## In5P2As2Sb (space group Cm), (010) surface, 6.5 Å film
PBEsol results
surface energy γ: 0.6 J m-2